DFT results

initially bare Si(100), with buckled dimers (p(2×2)), then modified (added HF: 3.4 per nm²), recoil ejection of SiF from the surface, kick along the outward normal to the group SiF as a whole, which has 3 Si-Si bonds to the surface and whose Si lies 1.51 Å below the highest atom, 1.18 nm² cell at 0 K, one trajectory after a recoil of 8.667 eV
functional: r2SCAN molecular dynamics
largest displacement in the slab (as the SiF comes clear): 1.10 Å